DFT results

Q: What does RPA@r2SCAN give for monoclinic CdGeS₄SnZn in Pm?
A: The formation energy is -0.61 eV/atom.

Q: What does HSE06 give for monoclinic AlAsBi₃Ga₃ in Pm?
A: The formation energy is -0.10 eV/atom.